Crystal & Case & Method & Remark & Result \\
\hline
a Si dangling bond (backed by three C) near the interface of SiO2 on the polar faces of 4H-SiC & 0.8 Å into the 4H-SiC from interface 1, the Si face, (0001), of 4H-SiC against SiO2, total charge 0, reaction: Si-H → bare Si + H on a nearby anion & DFT-HSE06 & one path at one site in one model; this method missed its lab check & E$_a$ (forward) 3.03 eV; reverse energy barrier 0.06 eV; reaction energy ΔE$_r$ (E$_{FS}$ − E$_{IS}$) 2.97 eV \\
intact O site in the near-interface region of SiO$_2$ on Si(110) & 0.7 Å into the amorphous SiO2 from interface 1, total charge +1, reaction: H in a bond of the channel → H on the interface's O & DFT-r2SCAN & one path at one site in one model; the reactants have a lower arrangement; not checked against measurements & E$_a$ (forward) 1.35 eV; reaction energy ΔE$_r$ (E$_{FS}$ − E$_{IS}$) 0.02 eV \\